First-principles data

| formula | symmetry | case | method | remark | result | measured |
|---|---|---|---|---|---|---|
| hafnium germanate | P-421m | -1.2% biaxial strain in the (001) plane | GGA-PBEsol | - | calculated minimum direct band gap 2.634 eV | - |
| Cd2BiCl | R-3m | - | PET-OMat-S (machine-learned potential) | - | lowest optical phonon frequency at Γ (imaginary shown as negative) -52.75 1/cm | - |
| Al3PAs2 | I-4m2 | - | SCAN | doubtful: it includes the strain energy of another functional's geometry | E_form -0.65 eV atom⁻¹ | - |
| TiN | Fm-3m | on the lattice of HfN | DFT-LDA | - | density of states within about 0.2 eV of the Fermi energy 0.527 states/eV per atom; average electron speed at the Fermi level 5.940 10⁵ m/s | - |
| InBAl2N4 | P3m1 | - | DFT-LDA | - | calculated VBM–CBM gap 1.11 eV | - |
| magnesium metatitanate | R3m | - | GGA-PBE | - | cell parameter a 5.435 Å; c 7.074 Å; theoretical density 3.308 g/cc; mean nearest-neighbour distance 1.875 Å | MgTiO3 (geikielite, rhombohedral, R-3): density = 3.896 g/cm³ (X-ray) |
| RhMg | Pm-3m | on the lattice of MgAg | r2SCAN meta-GGA | - | mean nearest-neighbour distance 2.858 Å; Rh-site bond length averaged over the 8 nearest neighbours 2.858 Å | - |
| CuGeSb2S5 | P3m1 | +1% biaxial strain in the (0001) plane | LDA (VWN) | - | density of states within about 0.2 eV of the Fermi energy 0.470 states/eV per atom | - |
| CoPtFeMn | Pmmm | -1% biaxial strain in the (100) plane | GGA-PBEsol | - | volume per atom 11.9 A^3/atom | - |
| ordered Hg0.5Mg0.5S0.75Se0.25 | P3m1 | - | AM05 | - | volume per atom 25.1 A^3/atom | - |
| In2AlGaO6 | Cm | -0.75% biaxial strain in the (001) plane | GGA-PBE | - | electron band mass 0.25 m_0 | - |
| Sr2HfSnO6 | I4/m | - | PW91 | doubtful | direction-averaged hole mass mh (harmonic mean) 2.342 m_0 | - |